At the DD-PBE0 on HSE06 geometries level, the complex formed by a Sn atom occupying a Hf lattice site and an O self-interstitial in m-HfO₂ (charge +1, spin 1/2, about C1 symmetry, nucleus: Sn with 7 O at 2.03 to 2.40 Å, part of the defect, 2.84 Å from the atom with the most spin) shows a Voronoi atomic spin population ρ of 0.002 electrons. According to PBEsol on HSE06 geometries, Os on Si's site in 4H-SiC (P63mc) (4H polytype, charge +2, spin 1, on the quasi-cubic site of Si, about C3v symmetry, nucleus: Os with 4 C at 1.94 Å, part of the defect and with the most spin) has a Voronoi atomic spin population ρ of 0.980 electrons.